First-principles data

DFT (PBEsol) predicts that a single Ir atom adsorbed on a pseudomorphic Cu single layer on Ir(111) (remark: the same calculation in r2SCAN+rVV10 missed its lab check on metal adatoms; the added element's arrangement is assumed) has an E_ad, free-atom reference (negative for exothermic adsorption) of -5.329 eV.